Calculated properties

With r2SCAN+rVV10, we obtain for Ge2SeS (P21/m) a net magnetization of 0.00 μ_B/atom.